Computed values

At the OFR2 level, iron at the molybdenum position (Fe$_{\mathrm{Mo}}$) in Nb$_{2}$TiMoC$_{4}$ (I$\bar{4}$m2, tetragonal) (1/4 substitution) shows an electronic DOS in a window of about ±0.4 eV centered on the Fermi energy of 0.437 states/eV per atom, a degree of spin polarisation around E$_{F}$ of -2.28 %, a total spin moment per cell of 3.857 Bohr magnetons and a maximum spin magnetic moment on a single atom of 2.964 Bohr magnetons.
According to r²SCAN, TaWMoSi$_{6}$ (I4mm, tetragonal) has an electronic DOS in a window of about ±0.4 eV centered on the Fermi energy of 0.192 states/eV per atom.
At the PBEsol level, WPd$_{8}$ (I4/mmm, tetragonal) shows an electronic DOS in a window of about ±0.4 eV centered on the Fermi energy of 0.801 states/eV per atom.
According to HSEsol, neutral antisite gold on the platinum sublattice (Au$_{\mathrm{Pt}}$) in Pt$_{2}$PdAu$_{9}$ (P4/mmm, tetragonal) (simulation box of 24 atoms) has an electronic DOS in a window of about ±0.4 eV centered on the Fermi energy of 0.255 states/eV per atom.
At the MS0 level, palladium at the aluminum position (Pd$_{\mathrm{Al}}$) in Pt$_{3}$Al (Pm$\bar{3}$m, cubic) (x_Pd = 12.5%) shows an electronic DOS in a window of about ±0.4 eV centered on the Fermi energy of 0.684 states/eV per atom.
According to rev-vdW-DF2, Sn substituting for In in SrNi4In2 (I4/mcm) (1 in 8) has an electronic DOS in a window of about ±0.4 eV centered on the Fermi energy of 0.921 states/eV per atom.
According to LAK, Ta$_{2}$Ti$_{3}$Pt$_{3}$ (Cmmm, orthorhombic) has an electronic DOS in a window of about ±0.4 eV centered on the Fermi energy of 0.902 states/eV per atom.
At the PBEsol level, neutral antisite cerium on the aluminum sublattice (Ce$_{\mathrm{Al}}$) in CeIrAlH$_{2}$ (P6$_{3}$/mmc, hexagonal) (simulation box of 30 atoms) shows an electronic DOS in a window of about ±0.4 eV centered on the Fermi energy of 1.656 states/eV per atom and a maximum spin magnetic moment on a single atom of 0.000 Bohr magnetons.
According to r²SCAN, Sn substituting for Hf (next to 2 C and 4 N) in Hf3CN2 (P4/mmm) (1 in 24) has an electronic DOS in a window of about ±0.4 eV centered on the Fermi energy of 0.234 states/eV per atom.
At the SOGGA level, indium at the palladium position (In$_{\mathrm{Pd}}$) in L11 PdAg (R$\bar{3}$m, rhombohedral) (1/16 substitution) (remark: doubtful) shows an electronic DOS in a window of about ±0.4 eV centered on the Fermi energy of 0.470 states/eV per atom.
At the r2SCAN+SOC level, AuCu$_{6}$Sn$_{5}$ (P$\bar{6}$m2, hexagonal) shows an electronic DOS in a window of about ±0.4 eV centered on the Fermi energy of 0.355 states/eV per atom.
According to PBEsol, Ba2Sr2TiCoO8 (Amm2) (remark: doubtful: the average over energy may be far from the value at the Fermi level itself, and can even change the other way) has an electronic DOS in a window of about ±0.4 eV centered on the Fermi energy of 0.326 states/eV per atom.
According to PBEsol, RuRh$_{4}$ (C2/m, monoclinic) has an electronic DOS in a window of about ±0.4 eV centered on the Fermi energy of 1.199 states/eV per atom, an arithmetic mean of the Voigt and Reuss shear moduli of 185.0 GPa, a VRH Young's modulus of 461.9 GPa, a VRH Poisson's ratio of 0.248, a polycrystalline P-wave velocity of 6.609 km s⁻¹ and a speed of sound (shear waves, polycrystal) of 3.826 km s⁻¹.
At the r2SCAN+SOC level, W substituting for Mo in ZrNbMo (Imma) (25% W) shows an electronic DOS in a window of about ±0.4 eV centered on the Fermi energy of 1.048 states/eV per atom.
At the PBEsol level, copper at the nickel position (Cu$_{\mathrm{Ni}}$) (site 1 of 3) in CrNi$_{7}$ (P$\bar{6}$m2, hexagonal) (1/21 substitution) shows an electronic DOS in a window of about ±0.4 eV centered on the Fermi energy of 1.747 states/eV per atom, a degree of spin polarisation around E$_{F}$ of 16.71 % and a maximum spin magnetic moment on a single atom of 1.107 Bohr magnetons.
At the r²SCAN level, a neutral Si-on-W antisite (15-fold site) in W9NiSi6 (C2) (32-atom cell) shows an electronic DOS in a window of about ±0.4 eV centered on the Fermi energy of 0.465 states/eV per atom.
At the LDA level, CoAlSi (F$\bar{4}$3m, cubic) shows an electronic DOS in a window of about ±0.4 eV centered on the Fermi energy of 0.659 states/eV per atom.
At the r²SCAN level, phosphorus at the silicon position (P$_{\mathrm{Si}}$) (site 7 of 10) in SnGe$_{3}$Si$_{10}$ (R3m, rhombohedral) (1/30 substitution) shows an electronic DOS in a window of about ±0.4 eV centered on the Fermi energy of 0.136 states/eV per atom.
According to r²SCAN, CaZnSi (P6$_{3}$/mmc, hexagonal) (remark: doubtful: the average over energy may be far from the value at the Fermi level itself, and can even change the other way) has an electronic DOS in a window of about ±0.4 eV centered on the Fermi energy of 0.246 states/eV per atom.
At the r2SCAN+rVV10 level, HgSnSe (Cmme, orthorhombic) shows an electronic DOS in a window of about ±0.4 eV centered on the Fermi energy of 0.152 states/eV per atom.
At the r²SCAN level, perovskite SrIrO$_{3}$ (Pnma, orthorhombic) shows an electronic DOS in a window of about ±0.4 eV centered on the Fermi energy of 0.631 states/eV per atom.
At the HSE06 level, a neutral Ir vacancy (4-fold site) in Y2Ir3CoGa4 (P-4m2) (30-atom cell) shows an electronic DOS in a window of about ±0.4 eV centered on the Fermi energy of 0.409 states/eV per atom.
According to PBEsol, neutral antisite nickel on the iron sublattice (Ni$_{\mathrm{Fe}}$) in CrFeNi$_{6}$ (P4/mmm, tetragonal) (simulation box of 32 atoms) has an electronic DOS in a window of about ±0.4 eV centered on the Fermi energy of 1.278 states/eV per atom, a degree of spin polarisation around E$_{F}$ of 4.44 %, a total spin moment per cell of 21.47 Bohr magnetons and a maximum spin magnetic moment on a single atom of 2.949 Bohr magnetons.
According to r2SCAN+D3(BJ), Bi substituting for In in Ti5In2N3 (R-3m) (1 in 8) has an electronic DOS in a window of about ±0.4 eV centered on the Fermi energy of 0.521 states/eV per atom.